Computed values

## CaHf4N6 (C2/m)
DFT-HSE06 results
computed bandgap energy: 1.77 eV

## ZnMg3Li (Cmcm, #63)
DFT-r2SCAN results
density: 2.57 g/cm³
energy relative to competing phases: 13 meV atom⁻¹
cohesive energy: 1.74 eV atom⁻¹
DOS at the Fermi level: 0.23 per eV per atom

## Mg4ZnS5 (I-4)
DFT-r2SCAN results
K0: 63 GPa

## indium trichloride (Cmcm, #63)
DFT-r2SCAN results
density: 3.09 g/cm³
energy relative to competing phases: 96 meV atom⁻¹
cohesive energy: 2.88 eV atom⁻¹
experiment: InCl3 (C2/m): density 3.45 g/cm³, cohesive energy 2.92 eV per atom (heats of formation)

## CuSbS3 (P21/c, #14)
DFT-HSE06 results
ΔEf: -0.13 eV atom⁻¹

## Ta2CoMg2O8 (C2/c, #15)
r²SCAN+U results
ΔEf: -2.87 eV atom⁻¹

## NdNiRu (Imma), (011) surface
DFT-r2SCAN results
remark: on (011), S next to Nd and Ni, H to Nd
DFT-r2SCAN reaction barrier for H2S dissociation from the adsorbed molecular precursor: 0.19 eV
transition-state (TS) energy for H2S splitting at the r2SCAN level: -1.009 eV

## CoFeB (Fmmm, #69)
DFT-r2SCAN results
highest magnetic moment on any atom: 2.40 Bohr magnetons
magnetic polarization J: 1.62 T
absolute DOS spin polarization at EF: 59 %
lowest energy among non-FM spin configurations, referenced to FM: 102 meV per magnetic atom

## seleninyl difluoride (Pca21, #29)
DD-r²SCANH with spin-orbit coupling results
computed bandgap energy: 7.65 eV

## titanium(IV) carbonate (P21/c, #14)
DD-RSH-CAM results
computed excess of the smallest direct bandgap over the fundamental bandgap at the DD-RSH-CAM level: 0.15 eV

## HgInPSe (R3m), (01-15) surface
r²SCAN+rVV10 results
remark: may be polar
specific surface energy: 0.70 J/m2

## Hf2Sc3Si4 (Pnma, #62)
DFT-r2SCAN results
K0: 117 GPa